| formula | space group | case | functional | remark | surface energy γ [J m-2] |
|---|---|---|---|---|---|
| CeTe2I2(101) slab | #12 | - | r2SCAN+rVV10 | perhaps lowered by a distortion | 0.23 |
| SnH6S2Cl6(110) slab | #198 | - | r2SCAN+rVV10 | - | 0.12 |
| Ta2GeC(10-12) slab | #194 | - | r2SCAN meta-GGA | - | 2.28 |
| K2PbO3 | Cmc21 | (100) surface | r2SCAN meta-GGA | - | 0.42 |